First-principles data

PBE predicts that a (100)-oriented surface of Hg$_2$SeTe$_2$Zn in I-4m2 (thickness t = 9.0 Å) has a surface energy γ of 0.1 J m⁻².